Simulation summary

Hf5ZrN6 [R32] by DFT (PBEsol) => density of electronic states g(E) within roughly 0.4 eV on either side of the Fermi level 0.249 states/eV per atom